Calculated properties

Cu3Se2 (space group P-42_1m, tetragonal) by r²SCAN → saturation magnetisation μ_0M_s 0.073 T, Fermi-level spin polarization -25 %
LaMn2Ni3 (space group P6/mmm, hexagonal) by r²SCAN → g(EF) 0.50 per eV per atom
FrSc5Te8 (space group C2/m, monoclinic) by r2SCAN+rVV10 → EFG Vzz (Fr) 17.6 ×10²¹ V/m², η of the EFG at Fr 0.36
Li2MnCr(PO4)2 (space group P21/m) by r2SCAN+U → net magnetization 0.00 Bohr magnetons per atom